| Formula | Space group | Case | Method | Nearest-neighbour W–Ga distance, charge state +2 [Å] | Nearest-neighbour W–Ga distance, charge state +1 [Å] | Nearest-neighbour W–Ga distance, charge state 0 [Å] |
|---|---|---|---|---|---|---|
| GaAlSb2 | P-4m2 | W_{i} defect, alloy with an ordered atomic arrangement | DD-RSH-CAM | 2.68 | 2.67 | 2.62 |